Compound & System & Theory & Remark & Reaction energy (from the separated reactants to the adsorbed products) [eV] \\
\hline
bare Mo(110) & reaction Ru(tmm)(CO)3 → C7H5O3Ru* + H* (by C-H scission; Ru(tmm)(CO)3 = tricarbonyl(trimethylenemethane)ruthenium) at a full inhibitor layer of ethanol (bound by EtOH → C2H5O* + ½ H2; 5.9 per nm²), 1.54 nm² cell & rev-vdW-DF2//r2SCAN+rVV10 & not checked against measurements; the inhibitors move aside, over an unknown barrier & -0.23 \\